First-principles data

With RPBE on r2SCAN geometries, we obtain for a recoiling F atom in aluminum fluoride (176-atom α-AlF3 supercell at 0 K, knock-on atom bonded to 2 Al, direction [0.7 0.3 -1 0.95], angle to nearest bond 28°, miss distance 0.8 Å at the F atom 5.0 Å ahead, single MD run after a 42.8 eV kick) (remark: not checked against measurements) a maximum potential energy along the trajectory relative to the perfect crystal of 27.00 eV.
Calculations on a recoiling O atom in IGZO (layered, Ga/Zn-ordered structure, axes b < a < c, bonded to 3 In and 1 Zn, 182-atom cell at 0 K, kicked about 3° off [001], 60° from pointing at a bonded neighbour, on a line that passes 1.7 Å from the Zn atom 4.1 Å ahead, one trajectory after a recoil of 14.3 eV) with r2SCAN meta-GGA (remark: not checked against measurements; may be off, as a trajectory didn't conserve energy well) yield a maximum potential energy along the trajectory relative to the perfect crystal of 11.36 eV.
With RPBE on r2SCAN geometries, we obtain for a recoiling B atom in BN (F-43m) (bonded to 4 N, 184-atom cell at 0 K, kicked along [0.34 0.92 -1], 49° from pointing at a bonded neighbour, on a line that passes 0.6 Å from the B atom 2.5 Å ahead, one trajectory after a recoil of 74 eV) (remark: not checked against measurements) a maximum potential energy along the trajectory relative to the perfect crystal of 54.14 eV.
Calculations on a recoiling N atom in hexagonal gallium nitride (#186) (wurtzite, PKA bonded to 4 Ga, 192-atom supercell at 0 K, recoil direction [0.11 0.08 -0.19 -1], 10° from the direction to a bonded neighbor, impact parameter 0.3 Å with the Ga atom 1.9 Å ahead, single trajectory at a PKA energy of 32.6 eV) with r2SCAN molecular dynamics yield a potential energy increase ΔU with respect to the ideal lattice after 293.44 fs of 19.21 eV, a potential energy increase ΔU with respect to the ideal lattice after 437.3 fs of 15.01 eV and a potential energy increase ΔU with respect to the ideal lattice after 658.34 fs of 12.47 eV.